compound; case; functional; remark; result
(101)-oriented alpha-cristobalite SiO2 with a silanol number of 4.9 OH/nm2 (all single silanols); "reaction O-BCl2* + H2 → O-BHCl* + HCl (co-reactant's ligand exchange; following O-H* + BCl3 → O-BCl2* + HCl; the grafted B is bonded to one O of the surface), 1.63 nm² cell"; r2SCAN+rVV10; -; "ΔZPE (adsorbed reactants → transition state) 0.10 eV; zero-point energy correction to the transition-state energy relative to the separated reactants 0.14 eV; ΔZPE of adsorption prior to reaction 0.03 eV; zero-point contribution to the reaction energy, with reactants and products each at infinite separation 0.12 eV"
Si(111) with a full layer of Cl, one on each top Si atom; "etch step (*Si)2SiCl2 + H(g) → (*Si)SiHCl2 + *Si• (H• breaking the Si-Si back bond; once the site has reacted with 1 Cl2), 1.15 nm² cell"; r2SCAN+rVV10; "an adsorbed atom starts beneath the surface; includes the strain of a crowded layer"; "ΔZPE of activation from the adsorbed state 0.02 eV; zero-point energy correction to the transition-state energy, relative to the separated reactants 0.04 eV; ΔZPE_ads (before reaction) 0.03 eV"
bare GaSb(110); "reaction AsH2C(CH3)3(g) → AsHC(CH3)3* + H* (dissociative adsorption; AsHC(CH3)3 goes to the Ga atom and H to the Sb atom) at two bonded surface atoms (bare Ga and bare Sb), 1.58 nm² cell"; r2SCAN+rVV10; -; "zero-point vibrational energy (ZPVE) correction to the barrier height, measured from the adsorbed state -0.11 eV; zero-point energy correction to the transition-state energy relative to the separated reactants -0.09 eV; zero-point vibrational energy (ZPVE) correction to the adsorption energy of the reactant before it reacts 0.02 eV; difference in zero-point energy between the product and the separated reactants (product minus reactants) -0.03 eV"
Ge(111) surface with every top-layer Ge atom singly H-terminated; reaction Ge-H* + TiCl4 → Ge-TiCl3* + HCl (ligand exchange on a hydrogen-ended surface), 1.25 nm² cell; r2SCAN+rVV10; -; "zero-point vibrational energy (ZPVE) correction to the barrier height, measured from the adsorbed state -0.07 eV; zero-point energy correction to the transition-state energy relative to the separated reactants -0.06 eV; zero-point vibrational energy (ZPVE) correction to the adsorption energy of the reactant before it reacts 0.01 eV; ΔE_ZPE of the overall reaction, from separated reactants to separated products -0.04 eV"
β-Si3N4(0001) with 6.0 F and 6.0 NH per nm²; ligand transfer F* + AlCl2(CH3) → Cl* + AlFCl(CH3), which hands Cl to a top Si atom (originally bonded to 3 N and 1 F), 1.50 nm² cell; r2SCAN+rVV10; -; "ΔZPE of activation from the adsorbed state -0.02 eV; zero-point energy correction to the transition-state energy, relative to the separated reactants 0.02 eV; ΔZPE_ads (before reaction) 0.04 eV; zero-point contribution to the reaction energy with reactants and products both at infinite separation -0.01 eV"
bare α-Al2O3(0001); etch step CF4(g) → CF2 (on 1 O) + 2 F (each on 1 Al), with the surface's O-Al formed, and O-Al parted (CF4 breaking its C-F bond), 1.37 nm² cell; r2SCAN+rVV10; -; "ΔZPE of activation from the adsorbed state -0.03 eV; zero-point energy correction to the transition-state energy, relative to the separated reactants 0.00 eV; ΔZPE_ads (before reaction) 0.03 eV; reaction ZPE change, ΔZPE_rxn (product minus separated reactants) 0.00 eV"
(2×1)-reconstructed Si0.5Ge0.5(100) surface with each dimer atom terminated by one chlorine atom; "etch step (*Ge)(*Si)GeCl2 + H(g) → (*Ge)GeHCl2 + *Si• (H• breaking the Ge-Si back bond, from the Ge side; once the site has reacted with 1 Cl2), at a site with one Ge that starts bonded to Cl at 2.18, Cl at 2.27, Si at 2.44 and Ge at 2.52 Å, whose 2.44 Å bond breaks, 1.22 nm² cell"; r2SCAN+rVV10; "includes the strain of a crowded layer; one random arrangement of the alloy"; "ZPE correction to Ea (adsorbed state → TS) 0.01 eV; ZPE correction to the transition-state energy relative to the separated reactants 0.04 eV; zero-point vibrational energy (ZPVE) correction to the pre-reaction adsorption energy 0.03 eV; ΔE_ZPE for forming the product from the separated reactants 0.20 eV"
hydroxylated hexagonal La2O3(0001), with 10.0 OH per nm²; "reaction O-TiCl3* + H2O → O-TiCl2(OH)* + HCl (co-reactant's ligand exchange; following O-H* + TiCl4 → O-TiCl3* + HCl; the grafted Ti is bonded to one O and two OH of the surface), 1.20 nm² cell"; r2SCAN+rVV10; -; "zero-point vibrational energy (ZPVE) correction to the barrier height, measured from the adsorbed state -0.14 eV; zero-point energy correction to the transition-state energy relative to the separated reactants -0.04 eV; zero-point vibrational energy (ZPVE) correction to the adsorption energy of the reactant before it reacts 0.10 eV; ΔE_ZPE of the overall reaction, from separated reactants to separated products -0.07 eV"
clean InAs(110); "reaction Zn(C2H5)2(g) → ZnC2H5* + C2H5* (dissociative adsorption; ZnC2H5 goes to the As atom and C2H5 to the In atom) at two bonded surface atoms (bare In and bare As), 1.57 nm² cell"; r2SCAN+rVV10; -; "zero-point vibrational energy (ZPVE) correction to the barrier height, measured from the adsorbed state 0.00 eV; zero-point energy correction to the transition-state energy relative to the separated reactants -0.01 eV; zero-point vibrational energy (ZPVE) correction to the adsorption energy of the reactant before it reacts -0.01 eV; difference in zero-point energy between the product and the separated reactants (product minus reactants) 0.01 eV"